Na2HI (P4/mmm, No. 123) by MS2 (remark: doubtful: the cell and its end members may not have kept one structure) → ΔH_mix relative to NaI (Fm-3m) and NaH (Fm-3m) 206.4 meV per atom